Calculated properties

MoMnFeZn [F-43m] was studied in WC, where its formation enthalpy equals 0.09 eV/atom.
WIrNi2 [I4/mmm] was studied in PET-OMat-S (machine-learned potential), where its formation enthalpy equals -0.11 eV/atom.
Within HSE06, hexagonal LaCuO2 [P63/mmc] is found to have a formation enthalpy of -2.49 eV/atom.
Within r2SCAN, hexagonal Zr6RuGa2 [P-62m] is found to have a formation enthalpy of -0.48 eV/atom.